At the r²SCAN+D3(BJ) level, Pt1 S3 Se1 Ti1 in P3m1 ((0001) plane strained biaxially by +1.6%) shows a unit-cell parameter a of 3.579 Å, a unit-cell parameter c of 10.91 Å, a D_calc of 5.737 g/cm3, a nearest-neighbor distance averaged over all atoms of 2.443 Å, a shortest Pt nearest-neighbour distance of 2.404 Å and a longest Pt–neighbour distance in the first coordination sphere of 2.474 Å.
According to GGA-PBEsol, Al1 In1 Ni1 in F4̄3m has an average volume per atom of 17.1 Å^3/atom.
According to HSE, La1 Mg2 Zn2 in C2/m (remark: doubtful: it relaxed to a cell whose proportions differ from the given one's by over 8%; without LO-TO splitting) has a highest optical phonon frequency at Γ of 250 cm^-1.
According to r²SCAN+SOC, Au2 Ba1 Mg1 in R3̄m has an electronic density of states near the Fermi level (within about 0.2 eV) of 0.492 states/eV per atom and a ⟨vF⟩ of 5.811 10⁵ m/s.
According to GGA-PBEsol, Ga3AlP3Sb in Amm2 has a me* of 0.30 m₀.
According to GGA-PBEsol, Mg1 Pb4 S1 Se4 in Immm has a bulk modulus of 56 GPa.
At the GGA-PBEsol level, As1 Ba4 Br1 Cl4 in Cm shows a theoretical band gap Eg of 1.48 eV.
At the GGA-PBEsol level, Ac1 K1 Se2 in R3̄m shows an E_f of -1.78 eV per atom.
According to GGA-PBEsol, Ag1 S1 Se1 Y1 in P3m1 (superlattice with 3/3 periodicity) has an average high-frequency dielectric constant of 8.099, a n_avg (long-wavelength limit, mean over directions) of 2.846 and an optical anisotropy Δn (ne − no) of -0.052.
According to r²SCAN+D3(BJ), W2Ti in Cmmm has an average volume per atom of 15.6 Å^3/atom.
At the GGA-PBEsol level, Laves phase CsBi₂ shows an E_f of -0.33 eV per atom.
At the r²SCAN+D3(BJ) level, Hf1 Se3 Te3 Zr2 in P3m1 (remark: without LO-TO splitting) shows a highest optical phonon frequency at Γ of 245 cm^-1.